Calculated properties

Crystal	Symmetry	Functional	ΔE_f [eV atom⁻¹]
Ga2Sc3N5	R3m	PBEsol	-1.19